First-principles data

Task: estimate the LC-ωPBE-D3(BJ)/SMD//B3LYP-D4 result for the aqueous hydrolysis by water of the Sc-O bond in the scandium silicate cluster model Sc(OH)₂(H₂O)-OSi(OH)₃ (+3 explicit H2O, pure H2O, hydrolysis) (remark: this method missed its lab check; the metal has fewer neighbors than in many solids, so may react far more easily than its film; the metal may hold too few waters; ωB97M-V's barriers on metals are below measured ones; forms with a further bridge, which can be much lower, were left out).
Answer: Gibbs energy barrier at 25 °C (largest rise from the reactants or any minimum reached first) 52.9 kJ/mol and log10 of the Eyring rate per bond in s⁻¹ (25 °C, in pure water) 3.5

Task: estimate the DFT (r2SCAN) result for the 12 In atoms in amorphous In-Ga-Zn oxide (In:Ga:Zn = 1:4:1) (defect-free, quenched sample 6) (remark: not checked against measurements; a learned potential made the glass).
Answer: mean initial-state In 1s binding-energy shift (of the 6 bonded to 5 O, relative to the mean of all) 0.11 eV and mean initial-state In 1s binding-energy shift (of the 4 bonded to 6 O, relative to the mean of all) -0.31 eV

Task: estimate the r²SCAN+rVV10 result for Pca2₁ Hf₀.₅Zr₀.₅O₂ with Mg on 3.12% and Ta on 6.25% of the cation sites (zero stress, single Zr₁₅Hf₁₄Ta₂MgO₆₄ SQS, homogeneous polarization switching via the tetragonal phase) (remark: this method missed its lab check; real films switch at far lower fields).
Answer: intrinsic coercive field from the path's steepest slope (forward) 12.7 MV/cm and intrinsic coercive field from the path's steepest slope (backward) 13.9 MV/cm

Q: What does HSE06-D3(BJ) on r²SCAN+rVV10 geometries give for PtSSe stacked AbC BaC on a ZrS₂ layer, its S side down and Se side up (S-Pt-Se) (sites labeled bottom to top, uppercase for anions and lowercase for cations, strained to the same lattice parameter) (remark: not checked against measurements)?
A: The electrostatic potential step (vacuum above minus below) is 621.5 mV.

Task: estimate the PBEsol on r²SCAN geometries result for the recoil ejection of H from the surface of Si(111) with an on-top H monolayer (one per top Si) plus an additional 5.2 HF per nm² (PKA: H with 1 H–Si bond to the surface, depth from topmost atom: 1.44 Å, direction: outward normal, cell: 1.15 nm², temperature: 0 K) (remark: the same calculation in r2SCAN missed its lab check on differences between elements' cohesive energies).
Answer: frozen-atom removal energy (to take neutral H far away with every atom frozen) 3.75 eV

Q: What does hybrid DFT (HSE06) give for Mg on Ga's site next to Mn on Ga's site in wurtzite GaN in P63mc (in its lowest form at each charge) (remark: not checked against measurements)?
A: The lowest principal value of the elastic dipole (positive if it expands the crystal) (charge +1, Fermi level at the valence band top) is -0.9 eV, the middle principal value of the elastic dipole (positive if it expands the crystal) (charge +1, Fermi level at the valence band top) is 3.1 eV and the highest principal value of the elastic dipole (positive if it expands the crystal) (charge +1, Fermi level at the valence band top) is 3.2 eV.

Task: estimate the DFT (r2SCAN) result for Sn incorporated on the Zr sublattice in zirconium monocarbide in Fm3̄m (remark: not checked against measurements).
Answer: solution energy (against bulk Sn and bulk Zr) 5.81 eV

Q: What does DFT (r2SCAN) give for an O atom (bonded to 2 Ga and 1 Zn; 2.67 Å from the defect) at an O vacancy with one H 2.2 Å away (charge -1; as H on metal; the missing O was bonded to 2 Ga and 1 Zn; the metals nearest to the vacant site are Ga at 1.4 Å, Ga at 1.6 Å, Zn at 2.4 Å, Ga at 2.7 Å and Zn at 3.1 Å) in Ga-Zn-O in the amorphous phase (Ga:Zn at. ratio 5:1) (remark: not checked against measurements; a learned potential made the glass; metals trap two of the electrons; without the cell's charged background, about 0.2 eV higher per unit of positive charge; with the core hole its sign may differ)?
A: The initial-state O 1s binding-energy shift (relative to its element's mean in the defect-free film) is -0.50 eV and the initial-state O 1s binding-energy shift (relative to the same atom without the defect) is -0.33 eV.

Task: estimate the r²SCAN on r²SCAN+rVV10 geometries result for a surface Rh atom (bonded to 9 Rh, and to Mo of the adsorbate; 0.1 Å above the adsorbate-free surface's top heavy atom) beside reacted MoOCl4 (split into Cl2MoO (on Rh) and 2 × Cl (on Rh)) on bare Rh(111) surface (adsorbed at an areal density of 1.01/nm²) (remark: other products may be lower).
Answer: Bader charge of Rh (ground state) -0.19 e and Bader charge of Rh (with the core hole, counting its charge) -0.29 e

Task: estimate the transition-state theory on rev-vdW-DF2//r²SCAN+rVV10 result for the etch step *OH + *OH → *O + H2O(g) (H2O forming from OH and a neighbouring OH; once the site has reacted with 2 HF) on amorphous-phase Al₂O₃ with a clean, unfunctionalized surface (at a site with one O that starts bonded to H at 0.97, Al at 1.86 and Al at 1.87 Å, whose 0.97 Å bond breaks, 1.11 nm² cell) (remark: not checked against measurements; one patch of a glass that a learned potential made; the initial surface may have a lower form; the products lie above the transition state).
Answer: log10 of the rate constant of crossing the barrier in s⁻¹ (25 °C) -11.6, log10 of the rate constant of crossing the barrier in s⁻¹ (250 °C) -1.0 and log10 of the rate constant of crossing the barrier in s⁻¹ (600 °C) 4.7

Task: estimate the B3LYP-D4/C-PCM result for the first intermediate in Sn–O bond rupture by aqueous HF₂⁻ attack on a Sn(OH)₃–OSn(OH)₃ cluster representing SnO₂ (2 further explicit waters, etchant at 1 mol/L, a path on which the metal first binds the new group; at this point: with the bond whole and a new group other than water on the metal).
Answer: Sn-O distance (bond to the leaving group) 2.113 Å, Sn-F distance (new bond) 2.015 Å and angle between the new bond and the bond to the leaving group 90 degrees

Q: What does DFT (r2SCAN) give for an O atom (bonded to 4 In; 2.66 Å from the defect) at an O vacancy (charge 0; the missing O was bonded to 4 In; nearest metals In at 2.0 Å, In at 2.2 Å, In at 2.5 Å, In at 2.5 Å and In at 3.4 Å) in In₂O₃ with an amorphous structure (remark: such values missed their lab check; a learned potential made the glass; it may ionize in a larger cell)?
A: The quadrupole coupling C_Q of ¹⁷O is -1.71 MHz and the field-gradient asymmetry η is 0.70.

Q: What does ωB97M-V/SMD//B3LYP-D4 give for the second transition state in the aqueous cleavage of the Si-O bond of Si(OSiH3)3-OH (a cluster model of SiO2) by F⁻ with NH4⁺ (3 further explicit waters, etchant at 1 mol/L, its parts already together, associative path; at this point: Si-O breaks and H transfer)?
A: The Si-O Wiberg bond order (bond to the leaving group) is 0.19, the intrinsic atomic orbital charge on the central Si is 1.95 e and the intrinsic atomic orbital charge on the leaving O is -0.73 e.

Q: What does DFT (r2SCAN) give for Cd on Ga's site next to a vacancy of Ga in zinc-blende GaP in F-43m (charge -2)?
A: The Bader charge of P (one atom 1.5 Å from the defect's centre) is -0.50 e, the Bader charge of P (mean over 2 atoms 2.8 Å from the defect's centre) is -0.72 e, the Bader charge of P (mean over 2 atoms 3.2 Å from the defect's centre) is -0.81 e, the Bader charge of Ga (mean over 2 atoms 3.3 Å from the defect's centre) is 0.76 e, the Bader charge of Ga (mean over 2 atoms 3.4 Å from the defect's centre) is 0.78 e and the Bader charge of P (one atom 3.4 Å from the defect's centre) is -0.52 e.

Task: estimate the rev-vdW-DF2 result for HfCpNCl adsorbed on Hf/N-terminated HfN(100) (remark: this method missed its lab check).
Answer: formation energy (against Hf(s), CH4(g), HCl(g), NH3(g) and H2(g)) 1.04 eV

Task: estimate the PBEsol at r²SCAN's lattice result for B on Al's site next to a vacancy of N in wurtzite AlN in P63mc (charge +2, Cs symmetry, local vibrational mode: the highest of 2).
Answer: harmonic wavenumber 977 cm-1

Task: estimate the DFT (r2SCAN) result for an O atom (bonded to 2 In and 2 Zn; 2.96 Å from the defect) at interstitial H (charge -1; as H on metal; nearest metals Zn at 1.8 Å, In at 2.0 Å, Zn at 2.8 Å, Zn at 3.0 Å and In at 3.0 Å) in amorphous In-Zn oxide (In:Zn = 1:2) (remark: such values missed their lab check; a learned potential made the glass; usually not the lowest form at this charge).
Answer: quadrupole coupling C_Q of ¹⁷O 1.55 MHz and field-gradient asymmetry η 0.77

Q: What does G0W0@ωB97X-D3(BJ)//ωB97X-D3(BJ) give for gaseous AlHEt (name: ethylhydridoaluminium) (remark: not checked against measurements)?
A: The binding energy of occupied level 1 (counted from the highest, with levels of like energy grouped) is 7.6 eV, the binding energy of occupied level 2 (counted from the highest, with levels of like energy grouped) is 9.9 eV, the binding energy of occupied level 3 (counted from the highest, with levels of like energy grouped) is 10.4 eV, the binding energy of occupied level 4 (counted from the highest, with levels of like energy grouped) is 12.5 eV, the binding energy of occupied level 5 (counted from the highest, with levels of like energy grouped) is 12.7 eV and the binding energy of occupied level 6 (counted from the highest, with levels of like energy grouped) is 13.3 eV.

Task: estimate the DFT (r2SCAN) result for a Si dangling bond (backed by two Si and one Ge, a model of the Pb1 centre) near the interface of Si₀.₅Ge₀.₅(001)/SiO₂ interface with Si₀.₅Ge₀.₅ pseudomorphically strained to Si (1.0 Å into the Si0.5Ge0.5 from interface 1, total charge 0, reaction: Si• + H2O → Si-OH + H) (remark: one path at one site in one model; the released atom ends up bonded, not free; an end point may not be fully relaxed; the products have a lower arrangement; the end differs between HSE06 and r2SCAN; only H's modes are counted; not checked against measurements).
Answer: zero-point correction to the forward barrier (with hydrogen) -0.239 eV, zero-point correction to the forward barrier (with deuterium) -0.169 eV, zero-point correction to the reverse barrier (with hydrogen) -0.100 eV, zero-point correction to the reverse barrier (with deuterium) -0.071 eV, zero-point correction to the reaction energy (with hydrogen) -0.139 eV and zero-point correction to the reaction energy (with deuterium) -0.098 eV

Q: What does TASK on r²SCAN+rVV10 geometries give for a shorted metal-ferroelectric-metal structure of Pca2_1 Hf₀.₅Zr₀.₅O₂(001) with Ti-terminated TiN(111) as top and bottom electrodes (8 cation planes thick, ordered alloy, rock-salt TiN strained to fit the film, abrupt single-domain model, polarization counted from cubic fluorite, with Ru in place of the metal of the electrode's first plane at its top interface, at the bottom electrode) (remark: the same calculation in r2SCAN+rVV10 missed its lab check; includes any change in the interface's bonding)?
A: The change in the electron barrier on polarization switching (pointing away from the electrode minus toward it) is 0.94 eV.

Q: What does r²SCAN on HSE06 geometries give for Ir incorporated on the Hf sublattice in baddeleyite-type hafnium dioxide (charge -2, spin 1/2, about C1 symmetry, nucleus: O with 1 Ir at 1.93 Å and 2 Hf at 2.01 to 2.12 Å, 1.93 Å from the atom with the most spin) (remark: this charge is never the stable one)?
A: The quadrupole coupling eQVzz/h of ¹⁷O is -3.36 MHz and the net spin on the atom (in its Voronoi cell) is 0.100 electrons.

Q: What does B2GP-PLYP-D3(BJ)//ωB97X-D3(BJ) give for the gas-phase electron-impact dissociative ionization e + Cr(CO)₄(N₂) → Cr(CO)₄⁺ + N₂ + 2e (remark: this method's mean absolute error is over its lab check's limit; a ground state's spin is unsure)?
A: The thermochemical threshold energy at 0 K is 8.94 eV.

Task: estimate the r²SCAN+rVV10 result for an antiparallel bilayer of CdI2-type ZnCl2 midway between AbC AcB and AbC BaC stacking (stacking listed bottom to top, anions in uppercase) (remark: not checked against measurements).
Answer: energy relative to AbC AcB stacking 9.95 meV per unit cell and interlayer spacing between the facing atomic planes 3.183 Å

Task: estimate the DFT (PBEsol) result for amorphous solid Ni₄₈Al₁₂N₄₀ (melt-and-quench model, FM starting guess for the moments) (remark: some light atoms bonded to each other; partly a metal with trapped N2 molecules; its elements have begun to separate, so it may depend on the cell's size; not fully relaxed; a learned potential made the glass).
Answer: shortest distance from Al to the nearest Al 2.54 Å, shortest distance from Al to the nearest N 1.80 Å, shortest distance from Al to the nearest Ni 2.29 Å, shortest distance from N to the nearest N 1.11 Å, shortest distance from N to the nearest Ni 1.71 Å and shortest distance from Ni to the nearest Ni 2.30 Å